First-principles data

- Ce-alloyed polar Pca2₁ Hf0.5Zr0.5O2 with Ce on 6.25% of cation sites, ε_biax = -2%, (001) film, one Hf15Zr15Ce2O64 SQS, monodomain, axes: 1 long, 3 along P (P = 0 in fluorite): r²SCAN (remark: not checked against measurements) elastic stiffness C44 92 GPa, elastic stiffness C55 95 GPa, elastic stiffness C66 141 GPa
- polar orthorhombic (Pca21) HfO2 with Gd on 6.25% of the cation sites and compensating vacancies on 1.56% of the O sites, (111) film at -1% biaxial strain, one quasi-random Hf30Gd2O63 cell, single domain, axis 1 the long one and 3 along the polarization as counted from fluorite: LDA (remark: not checked against measurements) elastic stiffness C44 91 GPa, elastic stiffness C55 92 GPa, elastic stiffness C66 131 GPa
- Pca2₁ ZrO2 with 6.25% Sr on cation sites, compensated by vacancies on 3.12% of O sites, ε_biax = 0%, (111) film, one Zr30Sr2O62 SQS, monodomain, axes: 1 long, 3 along P (P = 0 in fluorite): r²SCAN (remark: not checked against measurements) elastic stiffness C44 80 GPa, elastic stiffness C55 67 GPa, elastic stiffness C66 93 GPa
- polar orthorhombic Hf0.5Zr0.5O2 doped with 6.25% La (cation-site basis) with both compensating (1.56%) and uncompensated (1.56%) vacancies on the O sites, zero external stress, one Hf15Zr15La2O62 SQS supercell, one domain, index 1 for the long axis and 3 for the polar axis, pointing along P relative to fluorite: r²SCAN+rVV10 (remark: not checked against measurements; the gap is narrow, which makes responses unsure) elastic stiffness C44 88 GPa, elastic stiffness C55 82 GPa, elastic stiffness C66 113 GPa
- polar orthorhombic (Pca21) HfO2 with La on 6.25% of the cation sites and Ta on 6.25% of the cation sites, ε_biax = +2%, (001) film, one Hf28La2Ta2O64 SQS, monodomain, axes: 1 long, 3 along P (P = 0 in fluorite): LDA (remark: not checked against measurements) elastic stiffness C44 87 GPa, elastic stiffness C55 76 GPa, elastic stiffness C66 110 GPa
- polar orthorhombic (Pca21) Hf0.5Zr0.5O2 with Ce on 25% of the cation sites, stress-free, one quasi-random Hf12Zr12Ce8O64 cell, single domain, axis 1 the long one and 3 along the polarization as counted from fluorite: r²SCAN+rVV10 (remark: not checked against measurements) elastic stiffness C44 77 GPa, elastic stiffness C55 70 GPa, elastic stiffness C66 99 GPa
- Pca2₁ ZrO2 with 6.25% Er on cation sites, compensated by vacancies on 1.56% of O sites, zero external stress, one Zr30Er2O63 SQS supercell, one domain, index 1 for the long axis and 3 for the polar axis, pointing along P relative to fluorite: r²SCAN+rVV10 (remark: not checked against measurements) elastic stiffness C44 82 GPa, elastic stiffness C55 77 GPa, elastic stiffness C66 112 GPa
- polar orthorhombic (Pca21) Hf0.5Zr0.5O2 with La on 6.25% of the cation sites and compensating vacancies on 1.56% of the O sites, (111) film at 0% biaxial strain, one quasi-random Hf15Zr15La2O63 cell, single domain, axis 1 the long one and 3 along the polarization as counted from fluorite: GGA-PBEsol (remark: not checked against measurements) elastic stiffness C44 81 GPa, elastic stiffness C55 75 GPa, elastic stiffness C66 107 GPa
- polar orthorhombic (Pca21) ZrO2 with Ce on 12.5% of the cation sites, (001) film at -2% biaxial strain, one quasi-random Zr28Ce4O64 cell, single domain, axis 1 the long one and 3 along the polarization as counted from fluorite: LDA (remark: not checked against measurements) elastic stiffness C44 81 GPa, elastic stiffness C55 87 GPa, elastic stiffness C66 128 GPa
- Pca2₁ ZrO2 with 6.25% Ga on cation sites, compensated by vacancies on 1.56% of O sites, ε_biax = -3%, (001) film, one Zr30Ga2O63 SQS, monodomain, axes: 1 long, 3 along P (P = 0 in fluorite): GGA-PBEsol (remark: not checked against measurements) elastic stiffness C44 70 GPa, elastic stiffness C55 73 GPa, elastic stiffness C66 122 GPa
- Pca2₁ ZrO2 with 6.25% Al on cation sites, compensated by vacancies on 1.56% of O sites, ε_biax = -1%, (001) film, one Zr30Al2O63 SQS, monodomain, axes: 1 long, 3 along P (P = 0 in fluorite): r²SCAN+rVV10 (remark: not checked against measurements) elastic stiffness C44 65 GPa, elastic stiffness C55 52 GPa, elastic stiffness C66 103 GPa
- HfO2 in the polar orthorhombic Pca2_1 structure with Al replacing 12.5% and Ce replacing 6.25% of the cations, charge-balanced by vacancies on 3.12% of the O sites, zero external stress, one Hf26Al4Ce2O62 SQS supercell, one domain, index 1 for the long axis and 3 for the polar axis, pointing along P relative to fluorite: HSE (remark: not checked against measurements; the polar phase is strongly distorted) elastic stiffness C44 66 GPa, elastic stiffness C55 39 GPa, elastic stiffness C66 79 GPa
- polar orthorhombic (Pca21) ZrO2 with Y on 9.38% of the cation sites and V on 9.38% of the cation sites, zero external stress, one Zr26Y3V3O64 SQS supercell, one domain, index 1 for the long axis and 3 for the polar axis, pointing along P relative to fluorite: r²SCAN (remark: not checked against measurements; the polar phase is strongly distorted) elastic stiffness C44 51 GPa, elastic stiffness C55 13 GPa, elastic stiffness C66 58 GPa
- Y-doped ferroelectric orthorhombic HfO2 (Pca2_1, 12.5% of cation sites) with charge-compensating vacancies on 3.12% of the O sites and the dopants successively filling adjacent cation planes perpendicular to the a axis, fully relaxed (zero stress), Hf28Y4O62 supercell, single ferroelectric domain, Voigt axes 1 ∥ long lattice vector and 3 ∥ P counted from fluorite: LDA (remark: not checked against measurements) elastic stiffness C44 75 GPa, elastic stiffness C55 75 GPa, elastic stiffness C66 104 GPa
- Pca2₁ Hf0.5Zr0.5O2 with 6.25% Lu on cation sites, compensated by vacancies on 1.56% of O sites, ε_biax = +2%, (001) film, one Hf15Zr15Lu2O63 SQS, monodomain, axes: 1 long, 3 along P (P = 0 in fluorite): r²SCAN+rVV10 (remark: not checked against measurements) elastic stiffness C44 82 GPa, elastic stiffness C55 67 GPa, elastic stiffness C66 99 GPa
- polar orthorhombic (Pca21) Hf0.5Zr0.5O2 with La on 3.12% of the cation sites and Ta on 3.12% of the cation sites, zero external stress, one Hf15Zr15LaTaO64 SQS supercell, one domain, index 1 for the long axis and 3 for the polar axis, pointing along P relative to fluorite: r²SCAN (remark: not checked against measurements) elastic stiffness C44 89 GPa, elastic stiffness C55 83 GPa, elastic stiffness C66 123 GPa